We ran transition-state theory on r²SCAN+rVV10 on the reaction MoOF4 → MoOF3* + F* on amorphous TiO2 with 4.1 OH per nm² (1.46 nm² cell, gas at 10 Pa) (remark: this method missed its lab check on sticking probabilities; a lower path may exist; one patch of a glass that a learned potential made; the product can fall back, so it assumes a further step that takes 1 s; with estimated vibrations) and found that its log10(r_net / s⁻¹) per site at 150 °C, competing reactions neglected is -0.2, its log10(r_net / s⁻¹) per site at 250 °C, competing reactions neglected is -0.9, its log10(r_net / s⁻¹) per site at 350 °C, competing reactions neglected is -3.0 and its log10(r_net / s⁻¹) per site at 450 °C, competing reactions neglected is -4.5.
We ran transition-state theory on HSE06-D3(BJ)//r²SCAN+rVV10 on the reaction O-H* + SiH3(NiPr2) → O-SiH3* + HNiPr2 (SiH3(NiPr2) = (diisopropylamino)silane) on amorphous SiO2 with 4.1 OH per nm² (1.45 nm² cell, gas at 10 Pa) (remark: r2SCAN+rVV10 missed its lab check on sticking probabilities; one patch of a glass that a learned potential made; the reference surface relaxed to a lower form; the slab has a lower form) and found that its log10(r_net / s⁻¹) per site at 150 °C, competing reactions neglected is 4.3, its log10(r_net / s⁻¹) per site at 250 °C, competing reactions neglected is 4.1, its log10(r_net / s⁻¹) per site at 350 °C, competing reactions neglected is 3.4 and its log10(r_net / s⁻¹) per site at 450 °C, competing reactions neglected is 2.6.
When the reaction O-H* + Mo(MeCp)(CO)2(NO) → O-Mo(CO)2(NO)* + MeCpH (Mo(MeCp)(CO)2(NO) = dicarbonyl(methylcyclopentadienyl)(nitrosyl)molybdenum) at a full inhibitor layer of aniline (bound by aniline + OH* → C6H6N* + H2O; 4.5 per nm²) on amorphous Al₂O₃ surface bearing 7.2 OH groups per nm² (1.11 nm² supercell, gas pressure 10 Pa) is calculated with transition-state theory on rev-vdW-DF2//r²SCAN+rVV10 (remark: not checked against measurements; from a constrained structure, not a true saddle; one patch of a glass that a learned potential made; the final products' energy is unknown; the slab has a lower form; with estimated vibrations), the log10(r_net / s⁻¹) per site at 150 °C, competing reactions neglected is -87.9, the log10(r_net / s⁻¹) per site at 250 °C, competing reactions neglected is -71.6 and the log10(r_net / s⁻¹) per site at 350 °C, competing reactions neglected is -60.4.
When the reaction N-H* + Ru(tmm)(CO)3 → N-Ru(CO)3(tmm·H)* (Ru(tmm)(CO)3 = tricarbonyl(trimethylenemethane)ruthenium) at a full inhibitor layer of trichloro(propyl)silane (bound by Si(nPr)Cl3 + H* → SiC3H7Cl2* + HCl; 2.6 per nm²), less one molecule per cell, on a-Si₃N₄ with 4.3 NH₂/nm² and 4.3 NH/nm² (1.16 nm² supercell, gas pressure 10 Pa) is calculated with transition-state theory on ωB97M-V//r²SCAN+rVV10 (remark: not checked against measurements; from a constrained structure, not a true saddle; its edge-sharing tetrahedra may be unusually reactive; one patch of a glass that a learned potential made; the product can fall back, so it assumes a further step that takes 1 s; the slab has a lower form; the true top may be higher; with estimated vibrations), the log10(r_net / s⁻¹) per site at 150 °C, competing reactions neglected is -19.8, the log10(r_net / s⁻¹) per site at 250 °C, competing reactions neglected is -18.6 and the log10(r_net / s⁻¹) per site at 350 °C, competing reactions neglected is -17.8.
When the reaction O-H* + Hf(NEtMe)4 → O-Hf(NEtMe)3* + HNEtMe (Hf(NEtMe)4 = tetrakis(ethylmethylamido)hafnium) at a full inhibitor layer of butanethiol (bound by BuSH + OH* → C4H9S* + H2O; 3.3 per nm²), less one molecule per cell, on amorphous HfO₂ surface bearing 6.7 OH groups per nm² (1.19 nm² supercell, gas pressure 10 Pa) is calculated with transition-state theory on HSE06-D3(BJ)//r²SCAN+rVV10 (remark: not checked against measurements; one patch of a glass that a learned potential made; with estimated vibrations), the log10(r_net / s⁻¹) per site at 150 °C, competing reactions neglected is 4.1, the log10(r_net / s⁻¹) per site at 250 °C, competing reactions neglected is 3.8 and the log10(r_net / s⁻¹) per site at 350 °C, competing reactions neglected is 2.5.
When the reaction TiCl4 → TiCl3* + Cl* at a full inhibitor layer of aniline (bound by aniline → C6H6N* + ½ H2; 1.9 per nm²), less one molecule per cell, on bare Ru(0001) (1.57 nm² cell, gas at 10 Pa) is calculated with transition-state theory on r²SCAN+rVV10 (remark: not checked against measurements; from a constrained structure, not a true saddle; other bonds change too; the product can fall back, so it assumes a further step that takes 1 s; with estimated vibrations), the log10(r_net / s⁻¹) per site at 150 °C, competing reactions neglected is 3.1, the log10(r_net / s⁻¹) per site at 250 °C, competing reactions neglected is 2.7 and the log10(r_net / s⁻¹) per site at 350 °C, competing reactions neglected is 2.4.
When the reaction MoO2Cl2 → MoO2Cl* + Cl* at a full inhibitor layer of trimethoxy(propyl)silane (bound by Si(nPr)(OMe)3 → SiC5H13O2* + CH2O* + ½ H2; 2.0 per nm²), less one molecule per cell, on bare Mo(110) (1.54 nm² cell, gas at 10 Pa) is calculated with transition-state theory on r²SCAN+rVV10 (remark: not checked against measurements; an unconfirmed saddle; the product can fall back, so it assumes a further step that takes 1 s; with estimated vibrations), the log10(r_net / s⁻¹) per site at 250 °C, competing reactions neglected is 2.2, the log10(r_net / s⁻¹) per site at 400 °C, competing reactions neglected is 1.7 and the log10(r_net / s⁻¹) per site at 550 °C, competing reactions neglected is 1.4.
We ran transition-state theory on optB88-vdW//r²SCAN+rVV10 on the reaction [C8H18O3P]H* + HfCp(NMe2)3 → [C8H18O3P]Hf(C5H5)(NMe2)2* + HNMe2 (HfCp(NMe2)3 = (cyclopentadienyl)tris(dimethylamido)hafnium) at a full inhibitor layer of octylphosphonic acid (bound by OctPO3H2 → PC8H18O3* + ½ H2; 5.4 per nm²) on bare W(110) surface (1.48 nm² supercell, gas pressure 10 Pa) (remark: not checked against measurements; from a constrained structure, not a true saddle; the final products' energy is unknown; with estimated vibrations) and found that its log10(r_net / s⁻¹) per site at 150 °C, competing reactions neglected is -114.6, its log10(r_net / s⁻¹) per site at 250 °C, competing reactions neglected is -94.0 and its log10(r_net / s⁻¹) per site at 350 °C, competing reactions neglected is -80.1.
We ran transition-state theory on r²SCAN+rVV10 on the reaction RuCp2 → C10H9Ru* + H* (by C-H scission, on the surface's metal atoms; RuCp2 = bis(cyclopentadienyl)ruthenium) at a full inhibitor layer of trimethoxy(propyl)silane (bound by Si(nPr)(OMe)3 → SiC5H13O2* + CH3O*; 1.7 per nm²) on TiN (100), bare (1.78 nm² supercell, gas pressure 10 Pa) (remark: not checked against measurements; assumes that the H is carried off; no saddle was found; the products lie above the transition state; with estimated vibrations) and found that its log10(r_net / s⁻¹) per site at 150 °C, competing reactions neglected is -19.5, its log10(r_net / s⁻¹) per site at 250 °C, competing reactions neglected is -15.5 and its log10(r_net / s⁻¹) per site at 350 °C, competing reactions neglected is -12.8.